Computed values

Q: What does r2SCAN meta-GGA give for HfRuZn11 in C2/m?
A: The V/N is 14.6 Å³/atom.

Q: What does r2SCAN meta-GGA give for NiAuBi3 in C2/m?
A: The imaginary dielectric function ε2 (interband only) at 0.5 eV is 67, the imaginary dielectric function ε2 (interband only) at 0.75 eV is 52, the imaginary dielectric function ε2 (interband only) at 1 eV is 42, the imaginary dielectric function ε2 (interband only) at 1.25 eV is 35, the imaginary dielectric function ε2 (interband only) at 1.5 eV is 35 and the imaginary dielectric function ε2 (interband only) at 2 eV is 29.

Q: What does r2SCAN meta-GGA give for RaBOF3 in P21/c?
A: The ⟨V_Bader⟩(Ra) is 26.5 Å^3, the ⟨V_Bader⟩(B) is 1.1 Å^3, the ⟨V_Bader⟩(O) is 13.8 Å^3 and the ⟨V_Bader⟩(F) is 13.8 Å^3.

Task: estimate the r2SCAN meta-GGA result for YNi4Ge2 in P42/mnm.
Answer: Y 4d projected DOS at the Fermi level (states/eV per Y atom) 0.73, Ni 3d projected DOS at the Fermi level (states/eV per Ni atom) 0.90, Ge 4s projected DOS at the Fermi level (states/eV per Ge atom) 0.031 and Ge 4p projected DOS at the Fermi level (states/eV per Ge atom) 0.53

Task: estimate the r²SCAN shifted to the HSE06 gap result for PtSO4 (platinum(II) sulfate) in P42/m.
Answer: refractive index at 589 nm (E ⊥ c) 1.87 and refractive index along the c axis at 589 nm 1.99

Q: What does r²SCAN+rVV10 give for RbK3Pt2As2 in Pm?
A: The total DOS at the Fermi energy calculated with SOC is 0.33 per eV per atom.

Q: What does r²SCAN+SOC give for K2Bi2SnS6 in C2/m?
A: The SOC-induced valence-band spin splitting is 0.00 meV, the valence-band spin-splitting coefficient α is 0.00 eV Å, the conduction-band spin splitting Δc is 0.00 meV and the conduction-band spin-splitting coefficient α is 0.00 eV Å.

Q: What does r2SCAN meta-GGA give for Ba2Cu6P3 in P-62m (remark: metallic, and in good metals electrons carry most of the heat)?
A: The K/μ is 2.08, the longitudinal acoustic velocity is 3.79 km/s, the transverse elastic wave velocity vt is 2.05 km/s, the vm is 2.29 km/s, the characteristic Debye temperature Θ is 251 K and the amorphous limit of the lattice thermal conductivity is 0.60 W m-1 K-1.